Calculated properties

[HSE] Al₈Ta₄Ti₁₆C₁₁Cl in R3m: mean density of states in a window of roughly ±0.4 eV centred on EF = 0.279 states/eV per atom
[vdW-DF-cx] GaAlP2 in P3m1, neutral H interstitial, 36-atom cell, from the pure elements (remark: doubtful: it includes the strain energy of another functional's geometry): E_f = 1.95 eV
[r²SCAN+rVV10] Ni₄Pd₃Pt in I4/mmm, (100) surface, 9.4 Å film: electron work function = 4.98 eV
[HSE] In7PAs4Sb2 in P1, neutral P-on-As antisite (site 3 of 4), 28-atom cell, from the pure elements (remark: doubtful: it includes the strain energy of another functional's geometry): E_f = 0.13 eV
[vdW-DF3-opt2] Sn₃Pt₂ in P6₃/mmc: mean density of states in a window of roughly ±0.4 eV centred on EF = 0.349 states/eV per atom
[AM05] GaCoRhNb in I4̄m2: mean density of states in a window of roughly ±0.4 eV centred on EF = 0.624 states/eV per atom
[HSE] Ag₅F₃Br₂ in C2/m, (100) surface, 5.1 Å film: VBM depth below vacuum = 6.88 eV
[PET-OMat-S (machine-learned potential)] Ga₂Cu₂NiPdZr₂ in P4̄m2, Al on the Ga site, 1 in 8: substitution energy = -0.29 eV
[SOGGA] Fe₅Ge in P3̄m1, (112̄0) surface, 8.0 Å film: mean density of states in a window of roughly ±0.2 eV centred on EF = 0.969 states/eV per atom, spin polarization near the Fermi level = -27.63 %, highest spin moment of any atom = 2.537 Bohr magnetons
[PBEsol+U+SOC] Cd₂Pr in P6/mmm: mean density of states in a window of roughly ±0.2 eV centred on EF = 0.834 states/eV per atom, highest spin moment of any atom = 2.376 Bohr magnetons, largest single-atom μ_orb (magnitude) = 1.394 Bohr magnetons
[r²SCAN] Sc5In4Ga in P4/mmm, (110) surface, 9.0 Å film: mean density of states in a window of roughly ±0.2 eV centred on EF = 0.776 states/eV per atom
[r²SCAN+D4] InGa3AlP5 in Cm, (010) surface, 3.9 Å film: VBM depth below vacuum = 5.88 eV
[GGA-PBEsol] InRh₂Ba in R3̄m: mean density of states in a window of roughly ±0.2 eV centred on EF = 0.762 states/eV per atom, average band velocity magnitude at EF = 3.547 10⁵ m/s, modulus of rigidity (Hill average) = 27.76 GPa, isotropic Young's modulus in the Voigt–Reuss–Hill (VRH) scheme = 73.34 GPa, C11 = 174.5 GPa, C12 = 84.75 GPa
[PET-MAD-S 1.6+D3(BJ) (machine-learned potential)] Fr4HfTe4 in I-42m, (110) surface, 10.9 Å film: specific surface energy = 0.25 J/m2
[HSE06+D3(BJ)] SnTaHf₂S₈ in P3m1, neutral antisite Sn on the Hf sublattice (site 1 of 2), 48-atom cell, from the pure elements (remark: doubtful: it includes the strain energy of another functional's geometry): E_f = 4.28 eV
[GGA-PBEsol] WVGeSi₃ in P4mm, (110) surface, 9.0 Å film: mean density of states in a window of roughly ±0.2 eV centred on EF = 0.719 states/eV per atom